HSE06 (partly with r2SCAN force constants) + T-matrix and Boltzmann transport gives H_i in zincblende ZnSe (space group F-43m, no. 216) (q = +1, defect density 1×10²⁰ cm⁻³, without phonon-carrier scattering) (remark: the same calculation in r2SCAN missed its lab check on dopants that give free carriers; the defect's scattering is probably a little low; rough, as an atom is too loosely held to be harmonic) a lattice thermal conductivity at room temperature with defect scattering from force-constant changes only (defect mass neglected) of 9.91 W/m·K. optB88-vdW on rev-vdW-DF2 geometries predicts that an ordered monolayer of the amine C6H7N (R-NH2 → RNH2*, R = phenyl) on bare MgO(100) (3.25 molecules per nm², 2 per cell) (remark: this kind of calculation missed its lab check; such changes were mostly too negative) has a ΔΦ (vacuum level shift, no band bending) of -0.61 eV. r2SCAN+rVV10 predicts that a surface O atom (bonded to H and Hf, and to Al of the adsorbate; 0.1 Å above the adsorbate-free surface's top heavy atom) beside the adsorbed product of the step O-AlMeCl* + H2O → O-AlCl(OH)* + CH4 (earlier: AlMe2Cl monomer binds at O-H and loses Me as CH4) on hydroxylated monoclinic HfO2(-111), with 2.3 terminal OH and 2.3 bridging OH per nm² (coverage 0.76 per nm²) (remark: the product may have lower forms) has an O–H bond length of 0.96 Å, an O–Hf bond length of 2.22 Å and an O(surface)-Al(adsorbate) bond distance of 1.80 Å. PBEsol on r2SCAN geometries predicts that V impurity in tungsten carbide (WC) (space group P-6m2, no. 187) (element-rich limits at μi = μi(pure element) or where a vacancy formation energy reaches zero, other compounds neglected) (remark: the same calculation in r2SCAN missed its lab check) has an equilibrium activation energy Q for diffusion via W vacancies in the W-rich limit, measured from its lowest-energy site of 10.42 eV and an equilibrium activation energy for diffusion by the W vacancy mechanism, relative to its most stable site (C-rich limit) of 9.93 eV. r²SCAN predicts that an O atom (neighbours Zn at 1.96 Å (which has 3 O), Zn at 2.02 Å (4 O), In at 2.19 Å (6 O), Ga at 2.23 Å (6 O), In at 2.37 Å (4 O); 3.15 Å from the defect) at an O vacancy with one H 3.1 Å away (charge 0; as H on metal; the missing O was bonded to 2 Ga and 1 Zn; the metals nearest to the vacant site are In at 1.9 Å, Zn at 2.2 Å, Ga at 2.7 Å, In at 3.0 Å and Ga at 3.1 Å) in amorphous phase of In-Ga-Zn-O with 1:1:2 cation stoichiometry (remark: not checked against measurements; a learned potential made the glass; it may ionize in a larger cell; this form is never the stable one in HSE06) has an isotropic hyperfine interaction constant of the ¹⁷O nucleus of -98.0 MHz, a smallest-magnitude ¹⁷O A-tensor principal component of -81.0 MHz, a ¹⁷O hyperfine tensor eigenvalue of second-largest magnitude of -82.0 MHz and a principal ¹⁷O hyperfine coupling constant of largest magnitude of -132 MHz. r²SCAN predicts that an O atom (bonded to 3 Ga; 2.76 Å from the defect) at interstitial H (charge -1; as H on metal; nearest metals Ga at 1.5 Å, Ga at 2.7 Å, Ga at 2.9 Å, In at 3.2 Å and Ga at 3.3 Å) in amorphous In-Ga oxide (In:Ga = 1:5) (remark: such values missed their lab check; a learned potential made the glass; usually not the lowest form at this charge; includes a lasting rearrangement of the glass) has a ¹⁷O quadrupolar coupling constant C_Q of 5.96 MHz and a quadrupolar asymmetry parameter ηQ of 0.21. harmonic transition-state theory on RPBE//rev-vdW-DF2 gives the reaction Ru(EtCp)2* → Ru(EtCp)* + (EtCp)* on Al-terminated RuAl(100) precovered with 1.2 (EtCp) per nm² (1.61 nm² cell) (remark: the barrier may be too high, as the path starts above the reactants' lowest state; the layer rearranges into a higher form than its reference, and a lower one may exist; the search may have missed a lower arrangement of the layer; the saddle is mainly another motion than the bond's breaking; may be too fast, as any rise to the separated fragments isn't counted) a base-10 logarithm of the reaction probability per incident gas molecule at 300 °C, if not blocked by the layer of -37.3. r²SCAN gives S diffusion along the coincidence interface of Cu(111) with N-terminated TiN(111) (matched at 4:3 surface cells, rotated by 30°, TiN strained by -2.4% and -2.4%) (remark: this method missed its lab check; an idealized interface) a Q ∥ [-101] (incl. any defect formation) of 0.61 eV, a Q ∥ [1-21] (incl. any defect formation) of 0.61 eV, an activation energy in the easiest direction minus the bulk value of -0.87 eV and a lowest grain-boundary diffusion activation energy relative to bulk, including the segregation energy of -0.99 eV. harmonic transition-state theory on r2SCAN+rVV10//rev-vdW-DF2 predicts that the reaction IrCl(CO)3* → IrCl(CO)2* + CO* on Si-terminated IrSi(011) (axes b < a < c) precovered with 7.6 Si per nm² (1.57 nm² surface supercell) (remark: the same calculation in rev-vdW-DF2 missed its lab check on clean surfaces' barriers; an adsorbed state may be short-lived; it may split as it lands; only an estimate, as no saddle converged; may be too fast, as any rise to the separated fragments isn't counted) has a log₁₀ of the forward rate constant kf (s⁻¹) at 200 °C of 7.2, a log₁₀ of the forward rate constant kf (s⁻¹) at 300 °C of 8.7 and a log₁₀ of the forward rate constant kf (s⁻¹) at 400 °C of 9.7. r2SCAN on HSE06 geometries predicts that C on O's site next to Si on Zr's site in monoclinic ZrO2 (space group P21/c) (charge -1, spin 1/2, on the O site with 4 Zr at a mean 2.21 Å, about C1 symmetry, nucleus: Zr with 6 O at 2.04 to 2.30 Å and 1 C at 2.38 Å, 2.38 Å from the atom with the most spin) (remark: this charge is never the stable one; the isotropic part is numerically unsure by about 3 MHz; the isotropic part lacks core polarization; in a test radical the isotropic part was over 25% off the all-electron value) has a ⁹¹Zr isotropic hyperfine coupling constant of -57.4 MHz. harmonic transition-state theory on RPBE//rev-vdW-DF2 gives CH3CH2CH2* → CH3CHCH2* + H* on Al/Cu-terminated η2-CuAl(001) (axes b < c < a) a log₁₀ of the forward rate constant kf (s⁻¹) at 200 °C of 0.8, a log₁₀ of the forward rate constant kf (s⁻¹) at 300 °C of 2.9, a log₁₀ of the forward rate constant kf (s⁻¹) at 400 °C of 4.4 and a lg(k_rev/s⁻¹) at 300 °C, site-normalised, unit coverages of 5.7. optB86b-vdW on r2SCAN geometries gives Be on Al's site in Ti2AlC (space group P63/mmc) (remark: not checked against measurements) a heat of solution of beryllium (references: bulk Be and bulk Al) of 1.60 eV. PBEsol on HSE06 geometries predicts that a La_Hf-V_O pair in HfSiO4 (space group I41/amd, no. 141) (spin-1/2 center with charge -2, near-Cs symmetry) has a total spin population on the Hf atoms of 0.39 electrons, a total spin population on the La atoms of 0.19 electrons, a total spin population on the O atoms of 0.26 electrons and a total spin population on the Si atoms of 0.16 electrons. PBEsol on r2SCAN geometries predicts that Rh_Si in cobalt silicide (CoSi2) (space group Fm-3m, no. 225) (element-rich limits at μi = μi(pure element) or where a vacancy formation energy reaches zero, other compounds neglected) (remark: not checked against measurements) has a solution energy of Rh under Co-rich conditions, relative to bulk Rh of 0.09 eV and a solution energy of Rh under Si-rich conditions, relative to bulk Rh of 0.96 eV. PBE0-D4//rev-vdW-DF2 gives Mo(C5H4ᵗBu)2H2 in the solid state (molecular crystal, space group P-1, Z = 2 in the primitive cell) (remark: the same calculation in rev-vdW-DF2 missed its lab check on differences between like compounds; melting and decomposition are ignored; this method overstates metal-organics' vapor pressures, on average over tenfold) a base-10 logarithm of the vapor pressure in Pa at 25 °C of -0.1, a base-10 logarithm of the vapor pressure in Pa at 75 °C of 2.3, a base-10 logarithm of the vapor pressure in Pa at 125 °C of 4.2, a base-10 logarithm of the vapor pressure in Pa at 175 °C of 5.6 and a sublimation temperature T_sub at a vapour pressure of 1 mmHg of 343 K. PBEsol at r2SCAN's lattice predicts that a Be_Ga-F_N pair in wurtzite GaN (space group P63mc, no. 186) (charge +1, Cs symmetry, local vibrational mode: the 2nd highest of 5) (remark: may lie within the host's longitudinal optical band) has a mode frequency (harmonic) of 773 cm-1. r2SCAN+rVV10 predicts that a single Co adatom on Cu(111) with Sb in a quarter of its top layer (remark: the added element's arrangement is assumed) has a nearest-neighbor Cu distance at the saddle point of the minimum-barrier hop of 2.26 Å, an elevation above the unadsorbed surface's outermost atom at the activated state of the easiest hop of 1.25 Å, a net atomic charge from Bader analysis at the saddle of the easiest hop of 0.30 e and a magnitude of the adatom's Hirshfeld spin moment at the transition state of the lowest-barrier hop of 2.06 μ_B. GGA-PBEsol gives Ar diffusion along the Rh(111)/Al-terminated α-Al2O3(0001) coincidence interface (coincidence-site match of 3:1 surface cells, θ = 30°, Al2O3 strain -2.2%, -2.2%) (remark: the same calculation in r2SCAN missed its lab check; an idealized interface; the cell's two interfaces act on each other across the thin layer) a Q ∥ [-101] (incl. any defect formation) of 2.51 eV, a Q ∥ [1-21] (incl. any defect formation) of 2.51 eV, an activation energy in the easiest direction minus the bulk value of -0.59 eV and a lowest grain-boundary diffusion activation energy relative to bulk, including the segregation energy of -3.29 eV. LDA predicts that antipolar orthorhombic (Pbca) ZrO2 with V on 6.25% of the cation sites and N on 3.12% of the anion sites (stress-free, one quasi-random Zr30V2O62N2 cell) (remark: not checked against measurements) has a ΔE relative to the polar Pca2_1 phase of -6.3 meV per formula unit. RPBE//r2SCAN+rVV10 predicts that the etch step (*Si)2(*SiH)SiH + F2(g) → (*Si)2SiHF + *SiHF (F2 breaking the Si-Si dimer bond; doped with As; As in place of a subsurface Si, two bonds from the site) on Si(100)-(2×1), with one H on each dimer atom (1.18 nm² cell) (remark: not checked against measurements; a state is metallic, and so sensitive to the k-mesh; for very heavy doping, and the dopant's effect is uncertain by about 0.1 eV) has a ΔE_rxn from isolated reactants to product of -6.85 eV. rev-vdW-DF2 predicts that the conversion of adsorbed IrF6 and adsorbed boron into adsorbed IrF5 and adsorbed BF on Ir(100) (remark: this method missed its lab check) has a barrier height from the separately adsorbed reactants of 0.65 eV. PBEsol on HSE06 geometries predicts that a Li_Ga-Si_Ga pair in beta-Ga2O3 (charge 0, spin 1/2, on the Ga site with 4 O at a mean 1.84 Å and the Ga site with 4 O at a mean 1.84 Å, about C1 symmetry, nucleus: Ga with 4 O at 1.81 to 1.89 Å, 1.89 Å from the atom with the most spin) (remark: the isotropic part lacks core polarization) has a gallium-69 contact hyperfine constant of -71.8 MHz and a dipolar hyperfine coupling T(⁶⁹Ga) (A∥ = A_iso + 2T) of 1.47 MHz. r²SCAN gives W on the Ru site at the coincidence interface between RuAl(110) and N-terminated TiN(111) (solute at the most compressed of the Ru sites, 1.64 nm² of interface per solute, matching 13:21 surface unit cells, rotated 11.3°, TiN at 1.7% and -1.2% strain) (remark: not checked against measurements; an idealized interface, with no sites tried inside the TiN) a segregation energy from substitutional solution in the RuAl bulk (negative when the solute is bound) of -0.74 eV. PBE0-D4//rev-vdW-DF2 predicts that solid Er(bipy)(C6H9O2)3 (C6H9O2 has SMILES CCC(=O)C=C(C)[O-]) (molecular crystal, space group P21/c, Z = 4 in the primitive cell) (remark: the same calculation in rev-vdW-DF2 missed its lab check on differences between like compounds) has a ΔE_sub (static, no vibrations) of 191.7 kJ/mol, an enthalpy of sublimation at 298 K, estimated as the static sublimation energy minus 2RT of 186.8 kJ/mol and a D4 dispersion correction to the static sublimation energy of 193.1 kJ/mol.